Compound  Case  Theory  Remark  Result
hexagonal wurtzite AlN with a cation-site Si fraction of 2.08% and an anion-site C fraction of 2.08%  fully relaxed Al$_{47}$SiCN$_{47}$ supercell, one special quasi-random structure  r²SCAN  the same calculation in r2SCAN+rVV10 missed its lab check  kt² 6.3 %
MFM capacitor at V = 0 (film: Pca21 Hf$_{0.5}$Zr$_{0.5}$O$_{2}$ (111), both electrodes: Co (0001))  6 cation planes thick, ordered alloy, hcp Co strained to fit the film, abrupt single-domain model, polarization counted from cubic fluorite, planes counted from the interface that the polarization points away from  r2SCAN+rVV10  not checked against measurements  local density of states at the Fermi energy in cation plane 1 0.038 per eV per cation; local density of states at the Fermi energy in cation plane 2 0.0023 per eV per cation; local density of states at the Fermi energy in cation plane 3 0.00013 per eV per cation; local density of states at the Fermi energy in cation plane 4 0.00021 per eV per cation; local density of states at the Fermi energy in cation plane 5 0.0036 per eV per cation; local density of states at the Fermi energy in cation plane 6 0.076 per eV per cation
bare bixbyite In2O3(111)  ligand transfer O* + CCl4 → O-CCl3* + Cl*, which hands Cl to a top In atom (originally bonded to 5 O), 1.78 nm² cell  r2SCAN+rVV10  the ligand ends on another atom  zero-point vibrational energy correction to the reaction energy, separated reactants to product 0.04 eV
gas-phase reaction Al(CH3CH(CH2)CH3)2(N(CH3)2) → Al(CH3CH(CH2)CH3)2 + N(CH3)2  -  CCSD(T)//PBE0-D3(BJ)  not checked against measurements  enthalpy of reaction at 298 K 402.3 kJ mol⁻¹
low-density amorphous InGaZnO$_{4}$ (4.75 g/cm³)  O atom (bonded to 2 Ga and 1 Zn at 1.83 to 2.07 Å), pristine structure from quench run 5  HSE06 on r2SCAN geometries  such values missed their lab check; a learned potential made the glass; the sign means little, as η is near 1  C_Q (e²qQ/h) of ¹⁷O -5.39 MHz
amorphous In-Ga-Zn oxide (In:Ga:Zn = 1:2:1)  Ga atom (bonded to 5 O; 3.89 Å from the defect) at an O vacancy holding one H (charge +1; as H on metal; the missing O was bonded to 3 Ga; nearest metals Ga at 1.9 Å, Ga at 2.3 Å, Ga at 2.3 Å, Zn at 2.5 Å and Ga at 3.4 Å)  r²SCAN  such values missed their lab check; a learned potential made the glass; the sign means little, as η is near 1  ⁷¹Ga quadrupole coupling constant (C_Q) -14.6 MHz; EFG tensor asymmetry 0.91
clean Pt(111)  reaction [C6H15O3Si]* + Hf(NMe2)4 → NMe2* + [C6H15O3Si]Hf(NMe2)3* (Hf(NMe2)4 = tetrakis(dimethylamido)hafnium) at a full inhibitor layer of trimethoxy(propyl)silane (bound by Si(nPr)(OMe)3 → SiC6H15O3* + ½ H2; 1.8 per nm²), surface cell area 1.67 nm², p = 10 Pa  transition-state theory on optB88-vdW//r2SCAN+rVV10  not checked against measurements; an unconfirmed saddle; the product can fall back, so it assumes a further step that takes 1 s; with estimated vibrations  common logarithm of the net per-site reaction rate in s⁻¹ at 150 °C, competition from other reactions ignored -13.9; common logarithm of the net per-site reaction rate in s⁻¹ at 250 °C, competition from other reactions ignored -14.7; common logarithm of the net per-site reaction rate in s⁻¹ at 350 °C, competition from other reactions ignored -15.3
threefold-coordinated Si atom bonded to two Ge and one O close to the interface between a HfO$_{2}$/SiO$_{2}$ bilayer and Si$_{0.75}$Ge$_{0.25}$(001) epitaxially strained to Si  0.4 Å into the Si0.75Ge0.25 from interface 4, the lower (001) face of Si0.75Ge0.25 against SiO2, total charge 0, reaction: Si-H + H′2 → Si-H′ + HH′  HISS  one path at one site in one model; the reactants have a lower arrangement; the same calculation in HSE06 missed its lab check  E$_{TS}$ − E$_{IS}$ 1.86 eV; energy change of the reaction (products minus reactants) -0.64 eV